Simulation summary

## rubidium sodium holmium fluoride (Rb2NaHoF6) (space group No. 87), native F interstitial (F_i)
r²SCAN with HSE06 band edges results
number of unpaired electrons in the +1 charge state: 0.00
number of unpaired electrons in the 0 charge state: 1
number of unpaired electrons in the -1 charge state: 0.00

## MgAl2SiN4 (space group No. 121), C substituting for N (C_N)
r²SCAN with HSE06 band edges results
zero-phonon line (ZPL) for hole capture at q = -1: 2.52 eV
Franck–Condon shift for hole capture at charge -1: 0.69 eV
mean phonon energy Eph for capture of a hole by the -1 charge state: 81 meV
lower-bound Huang-Rhys factor for capture of a hole by the defect with charge -1: 8.5
ΔEb (classical, nonradiative hole capture, q = -1): 1.22 eV
photoluminescence peak energy for radiative recombination of a valence-band hole with the defect in charge state -1: 1.83 eV